Computed values

| Compound | Symmetry | Case | Functional | Remark | Mean radial shift ⟨Δr⟩ of the defect's first neighbours (negative if inward) [Å] | Maximum host-atom displacement [Å] |
|---|---|---|---|---|---|---|
| HfZrN2 | P4/mmm | neutral Zr-on-Hf antisite, 32-atom cell | PBEsol | - | 0.035 | 0.036 |
| trigonal TiPdGe | P31m, trigonal | neutral Pd_Ge defect (next to 6 Pd and 3 Ti), 27-atom cell | PBEsol | - | 0.024 | 0.150 |
| Lu2Si2O7 | C2/m | neutral Si vacancy, 33-atom cell | PBE | - | 0.140 | 0.476 |
| orthorhombic InGa3P2As2 | Pmm2, orthorhombic | neutral V_P defect (next to 2 Ga and 2 In), under +1% of biaxial strain in the (001) plane ({001} on the underlying tetragonal axes), 32-atom cell | PBEsol | - | -0.179 | 0.513 |
| orthorhombic Sc3In2N5 | Immm, orthorhombic | neutral In_Sc defect (site 2 of 2), 30-atom cell | PBEsol | - | 0.062 | 0.080 |
| CaAg | Cmcm | neutral Ca vacancy, 24-atom cell | PBE | - | 0.033 | 0.108 |
| trigonal La3YO6 | P3m1, trigonal | neutral V_La defect (site 1 of 3), 40-atom cell | PBEsol | - | 0.365 | 1.200 |
| trigonal HfTiSe2Te2 | P3m1, trigonal | neutral Ti_Te defect (next to 3 Ti), 24-atom cell | r2SCAN+D3(BJ) | - | 0.046 | 0.164 |
| trigonal Si4Ge3Sn | P3m1, trigonal | neutral V_Si defect (next to 4 Ge), 32-atom cell | PBE | - | -0.151 | 0.312 |
| hexagonal MoNbS2Se2 | P-6m2, hexagonal | neutral V_Mo defect, 24-atom cell | PBE+D3(BJ) | - | 0.054 | 0.069 |
| YSi2TaO8 | I-4m2 | neutral Si vacancy (site 2 of 2), 36-atom cell | PBE | - | 0.134 | 0.162 |
| monoclinic Ga3AlO6 | Cm, monoclinic | neutral V_O defect (site 5 of 6), 30-atom cell | PBEsol | - | -0.114 | 0.392 |
| cubic KAgGeF6 | F-43m, cubic | neutral V_K defect, 36-atom cell | PBE | - | 0.134 | 0.212 |
| tetragonal HfZrSi2O8 | I-4m2, tetragonal | neutral V_Si defect (site 1 of 2), 36-atom cell | PBE | - | 0.073 | 0.106 |
| trigonal Zn6SSe4Te | P3m1, trigonal | neutral V_Se defect (site 3 of 4), 36-atom cell | PBEsol | - | -0.284 | 0.709 |
| CsCl-type MnHg | - | neutral V_Mn defect, 32-atom cell | PBE | - | -0.134 | 0.134 |
| triclinic Ta5NbC3 | P1, triclinic | neutral V_Ta defect (site 2 of 5), 36-atom cell | r²SCAN | - | 0.065 | 0.089 |
| spinel MgGa2O4 | Fd-3m, cubic | neutral V_Mg defect, 28-atom cell | PBEsol | - | 0.116 | 0.125 |
| tetragonal AlBN2 | P-4m2, tetragonal | neutral Al_B defect, 32-atom cell | PBE | - | 0.220 | 0.220 |
| L-SbOF | - | neutral V_O defect, 24-atom cell | r2SCAN+D3(BJ) | - | -0.067 | 0.332 |
| monoclinic CdZn5Se5Te | Cm, monoclinic | neutral V_Zn defect (site 3 of 5), 36-atom cell | r²SCAN | - | -0.077 | 0.199 |
| trigonal ZrSiC2 | P3m1, trigonal | neutral V_Si defect (site 2 of 2), 32-atom cell | r²SCAN | - | 0.466 | 0.562 |
| BaSrMn2O6 | P63/mmc | neutral Ba-on-Sr antisite, 40-atom cell | PBEsol | not the ground state | 0.028 | 0.056 |
| monoclinic ZrSnS2Se2 | Pm, monoclinic | neutral Sn_Se defect (next to 2 Sn and 1 Zr), 24-atom cell | PBE+D3(BJ) | - | 0.112 | 0.423 |
| tetragonal In5P4Sb | I-4, tetragonal | neutral V_In defect (next to 4 P), 30-atom cell | PBEsol | - | -0.241 | 0.243 |
| ZrNb3B8 | P6/mmm | neutral B vacancy (site 1 of 2), 24-atom cell | r²SCAN | - | 0.026 | 0.044 |
| trigonal Ta5MoN6 | P-31m, trigonal | neutral Mo_Ta defect (site 2 of 3), 36-atom cell | PBE | - | 0.014 | 0.018 |
| rhombohedral LiAgCl2 | R-3m, rhombohedral | neutral V_Cl defect, 28-atom cell | PBEsol | - | -0.272 | 0.780 |
| W3MoS3Se5 | P3m1 | neutral S-on-Se antisite (site 2 of 5), 36-atom cell | PBE+D3(BJ) | - | -0.032 | 0.033 |
| 1T-SnSe2 | - | neutral Se_Sn defect, 27-atom cell | PBE+D3(BJ) | - | -0.031 | 0.038 |
| cubic perovskite RbMgF3 | Pm-3m, cubic | neutral V_F defect, 35-atom cell | PBE | - | 0.074 | 0.074 |
| orthorhombic Mg14SiBi | Amm2, orthorhombic | neutral V_Mg defect (site 5 of 7), 32-atom cell | PBE | - | -0.046 | 0.740 |